Computed values

(C3H5ON2)(NO3) (space group Cc) by r2SCAN+rVV10 shifted to the HSE06 gap => n$_{a}$(589 nm) 1.53, refractive index along the b axis at 589 nm 1.75, refractive index along the c axis at 589 nm 1.84
Sr$_{2}$BiGaS$_{5}$ (space group Cmc2$_{1}$, no. 36) by r2SCAN+rVV10 shifted to the HSE06 gap => n$_{a}$(589 nm) 2.76, refractive index along the b axis at 589 nm 2.68, refractive index along the c axis at 589 nm 2.69